DFT results

With DFT-PBEsol, we obtain for RhZr4Ge(100) [I422] (13.1 Å thick film) a surface formation energy of 2.16 J m-2.
Calculations on the (100) surface of Ba2AgSbO6 [I4/m] (5.6 Å film) with r²SCAN+D4 yield a surface formation energy of 1.11 J m-2.
Calculations on NbZr3HfN5 [Imm2] with DFT-PBEsol yield an E_form of -1.82 eV/atom.
Calculations on Al8Fe5 [I-43m] with DFT (LDA) yield a D(E) averaged from about 0.4 eV below to about 0.4 eV above EF of 0.615 states/eV per atom, a spin polarisation near the Fermi level of -50.10 % and a highest spin magnetic moment among all atomic sites of 1.675 μ_B.
Calculations on HgPb3Sn2Se6 [C2/m] with BEEF-vdW (remark: doubtful: it includes the strain energy of another functional's geometry) yield a mixing energy relative to Sn5HgSe6 and Pb5HgSe6 in the C2/m structure of 1.557 meV per atom.
Calculations on neutral antisite Ga on the As sublattice (site 2 of 2) in Al3Ga3P4As2 [Cm] (36-atom simulation cell, with respect to the elemental phases) with optB88-vdW (remark: doubtful: it includes the strain energy of another functional's geometry) yield a ΔEf of 2.55 eV.
Calculations on Au2Sr3BaO [Immm] with DFT-r2SCAN yield a V/N of 30.2 Å^3/atom.
With r²SCAN+rVV10, we obtain for SnTl2F2Br2Cl2 [C2/m] an E_form of -1.61 eV/atom.
With DFT (LDA), we obtain for ordered Ge0.25Si0.75(110) [I-42d] (H-terminated 7.8 Å slab) an ionization potential (IP) of 4.77 eV.
Calculations on Rb2CsI3Br6 [C2/m] with DFT-PBEsol yield an E_form of -1.14 eV/atom.
Calculations on a neutral Sc vacancy (site 1 of 2) in HfSc2MgO6 [R3] (40-atom simulation cell, with respect to the elemental phases) with DFT-r2SCAN yield a ΔEf of 13.43 eV.
Calculations on Cu4AgNiCo6 [Cm] with DFT-r2SCAN yield a magnetic moment per atom of 0.99 μB/atom.